crystal; system; functional; electronic DOS in a window of about ±0.2 eV centered on the Fermi energy [states/eV per atom]
MgAg3Ga3; (10-11)-cut slab, ~13 Å thick, indexed on the ordered crystal's axes, outermost Ag replaced by Li; r2SCAN meta-GGA; 0.285